Computed values

[r2SCAN meta-GGA] amorphous InGaZnO₄ generated with a cooling rate of 270 K/ps, O atom (bonded to 2 In and 1 Ga; 3.38 Å from the defect) at an O vacancy holding one H (charge +1; as H on metal; the missing O was bonded to 1 In and 3 Zn; nearest metals Zn at 1.9 Å, Zn at 2.3 Å, In at 2.6 Å, Zn at 2.9 Å and Ga at 3.2 Å) (remark: not checked against measurements; a learned potential made the glass; includes a lasting rearrangement of the glass; without the cell's charged background, about 0.2 eV higher per unit of positive charge; with the core hole its sign may differ): initial-state O 1s core-level shift (CLS) from the mean O binding energy in the defect-free film = 0.08 eV, initial-state O 1s core-level binding energy shift relative to the same atom in the defect-free structure = -0.17 eV